Si0.5Ge0.5(100)-(2×1), with one H on each dimer atom, reaction Si-H* + MgCp2 → Si-Mg(C5H5)* + CpH (ligand exchange on a hydrogen-ended surface), 1.22 nm² cell
functional: RPBE//r2SCAN+rVV10
remark: not checked against measurements; one random arrangement of the alloy
adsorption energy before reaction (negative if bound): 0.36 eV
reaction energy (from the separated reactants to the separated products): 0.57 eV
reaction energy (from the separated reactants to the adsorbed products, before desorption): 1.10 eV
desorption energy of the gaseous product: -0.53 eV

amorphous form of Ga2O3, O atom (of a hydroxyl; neighbours Ga at 1.87 Å (which has 4 O), Ga at 1.98 Å (5 O); H at 0.983 Å; 0.98 Å from the defect) at interstitial H (charge +1; as a hydroxyl; nearest metals Ga at 2.4 Å, Ga at 2.5 Å, Ga at 2.8 Å, Ga at 3.0 Å and Ga at 3.1 Å), convolved with a 1 eV broadening function, energies calibrated on the observed peak of ZnO
functional: r2SCAN with half a core hole
remark: not checked against measurements; a learned potential made the glass; includes a lasting rearrangement of the glass
peak cross-section of the O K-edge absorption (1st of 4 peaks): 0.63 Mb
peak cross-section of the O K-edge absorption (2nd of 4 peaks): 1.12 Mb
peak cross-section of the O K-edge absorption (3rd of 4 peaks): 1.76 Mb
peak cross-section of the O K-edge absorption (4th of 4 peaks): 0.49 Mb

a shorted capacitor of polar (Pca21) HfO2 (001) between N-ended VN(111) electrodes, 8 cation planes thick, rock-salt VN strained to fit the film, abrupt single-domain model, polarization counted from cubic fluorite
functional: r2SCAN+rVV10
remark: the same calculation in HSE06 missed its lab check; an electrode reconstructed
hole barrier (interface that the polarization points toward): 0.66 eV

fluorine-terminated (101) surface of α-cristobalite SiO2 with 4.9 F atoms/nm², C atom (bonded to 3 H and C; C-C 1.53 Å; one of 3 alike) of intact adsorbed Hf(NEtMe)4, adsorbed at an areal density of 0.61/nm²
functional: HSE06 ΔSCF on r2SCAN+rVV10 geometries
remark: its lab check passed, but had no case like this
core-level C 1s binding energy (from the vacuum level of the adsorbate-free surface, calibrated to one measured line): 290.64 eV

N dopant at the O site of amorphous In-Zn-O with cation ratio In:Zn = 1:5, O site, originally CN = 4 with r(Zn–O) = 2.08, 2.08 Å and r(In–O) = 2.20, 2.31 Å
functional: r²SCAN
remark: a learned potential made the glass; not checked against measurements, and a related check on crystals missed; a single hole may be bound too weakly; one site in one model; includes a lasting rearrangement of the glass
transition level below conduction band (+1/0): 0.43 eV
transition level above valence band (+1/0): 0.53 eV

Al7BN8 in Cm, Fe on Al's site, an ordered alloy, on the 4b site with 4 N neighbours at a mean 1.90 Å, with the pure elements as reservoirs
functional: HSE06
remark: a hybrid suits this metal reservoir poorly; not checked against measurements
formation energy with Fermi level in mid gap: 2.93 eV
most stable charge with Fermi level in mid gap: 0.00 e
formation energy with Fermi level at valence band top (charge +2): 1.88 eV
formation energy with Fermi level at valence band top (charge 0): 2.93 eV
formation energy with Fermi level at valence band top (charge -1): 5.85 eV
formation energy with Fermi level at valence band top (charge -2): 10.60 eV

amorphous In-Ga-Zn oxide (In:Ga:Zn = 1:4:1), In atom (bonded to 6 O; 3.68 Å from the defect) at an O vacancy holding one H (charge +1; as H on metal; the missing O was bonded to 2 Ga and 1 Zn; nearest metals Ga at 1.9 Å, Ga at 1.9 Å, Zn at 2.3 Å, Zn at 3.6 Å and Zn at 3.7 Å)
functional: HSE06 on r2SCAN geometries
remark: such values missed their lab check, which had only other elements; a learned potential made the glass
quadrupole coupling C_Q of ¹¹⁵In: -99 MHz

Hf-substituted GaAs (F-43m, 1.56% Hf occupancy on the Ga site, 3.4×10²⁰ cm⁻³), periodically doped with neutral impurities, r2SCAN cell parameters from before doping, excluding SOC
functional: TASK on r2SCAN geometries
remark: not checked against measurements
shift of the valence band edge on doping (aligned at the host's cores): -0.047 eV
spectral weight kept by the valence band edge: 97 %
share of the valence band edge on Hf: 1.1 %
spin splitting of the valence band edge (minority minus majority): 0.006 eV
shift of the conduction band edge on doping (aligned at the host's cores): 0.019 eV
spectral weight kept by the conduction band edge: 96 %

nickel monoaluminide (NiAl) in #221, under (001)[100] shear, all other stress components relaxed
functional: RPBE
remark: the same calculation in r2SCAN missed its lab check; in r2SCAN an instability sets in before the peak
ideal shear strength (first peak of the true stress): 17.2 GPa

otherwise H-covered Si(110), band of the bend of SiH bonded to three Si (the higher in wavenumber of 2 such; 2 modes per cell) at the reacting site after the step Ge2H6(g) → GeH3* + GeH3* (at two bonded surface atoms (bare Si and bare Ge)), 1.3 nm² cell
functional: rev-vdW-DF2
remark: the product may have lower forms
harmonic wavenumber (intensity-weighted mean): 632 cm-1

amorphous Hf2Si2O5N2 network, reaction Si-N + H2 → Si-H + H-N of one molecule with one Si-N bond, single bond of length 1.71 Å chosen for a low saddle-point energy, nearest neighbours 2 O and 2 N for the attacked Si, 1 Si and 3 Hf for the leaving N, angles to the bond at the latter 84°, 123° and 134°
functional: r2SCAN+rVV10
remark: a learned potential made the glass; other bonds change too; the attacked bond doesn't fully break
zero-point correction to the reaction energy (from the free gas and the empty glass): 0.24 eV

missing O atom near the interface of amorphous HfO2 with amorphous Al2O3, 0.9 Å into the a-Al2O3 from interface 1
functional: TASK
remark: one site in one model; a lower structure may be missing; the same calculation in HSE06 missed its lab check
transition level above valence band of amorphous HfO2 (+2/0): 3.28 eV